DFT results

Calculations on Hg5Se4S (R3m) with r2SCAN+rVV10, for its lowest face yield a γ_s of 0.31 J/m² and a surface ionization energy of 5.52 eV. With r2SCAN, for its lowest face, we obtain for Hg2Mg3Ba (No. 12) a γ_s of 0.60 J/m² and a work function of 3.26 eV.